DFT results

DFT-HSE06 gives LaPdMnGe2 (I-4m2) (at 5 GPa) a min. optical phonon freq. at Γ (imag. as negative) of 89.73 cm-1.